Within HSE06, Sc2Ti2Ge2N(100) (I4/mmm, tetragonal) (10.0 Å film) is found to have an average DOS within approximately ±0.2 eV of the Fermi level of 0.574 states/eV per atom.
Within r2SCAN, LuCuAs2(100) (P4/nmm, tetragonal) (7.6 Å film) is found to have an average DOS within approximately ±0.2 eV of the Fermi level of 0.136 states/eV per atom.
Within r2SCAN, RuCoNi(010) (Pmm2, orthorhombic) (5.3 Å film) is found to have an average DOS within approximately ±0.2 eV of the Fermi level of 1.374 states/eV per atom, a spin polarization near the Fermi level of -22.81 % and a max. atomic spin moment ms of 1.988 μ_B.
GdMn2Si2 (I4/mmm, tetragonal) was studied in PBEsol+SOC, where its average DOS within approximately ±0.2 eV of the Fermi level equals 0.544 states/eV per atom, its max. atomic spin moment ms equals 6.724 μ_B and its magnitude of the largest atomic orbital magnetic moment equals 0.028 μ_B.
Within r2SCAN+SOC, the (101) surface of CaPd2Au4 (I4/mmm) (12.7 Å film) (remark: doubtful) is found to have an average DOS within approximately ±0.2 eV of the Fermi level of 0.301 states/eV per atom.
A (001) film of La3RhSe2 (about 9 Å thick (on the ordered crystal's own axes), with Te for the outermost Se) was studied in PBEsol, where its average DOS within approximately ±0.2 eV of the Fermi level equals 0.974 states/eV per atom.
Within LDA, Sc4Ge2O(100) (I4/mmm, tetragonal) (10.3 Å film) is found to have an average DOS within approximately ±0.2 eV of the Fermi level of 0.999 states/eV per atom.
Within optB88-vdW, the (110) surface of TiHfCN (P4/mmm) (6.6 Å film) is found to have an average DOS within approximately ±0.2 eV of the Fermi level of 0.313 states/eV per atom.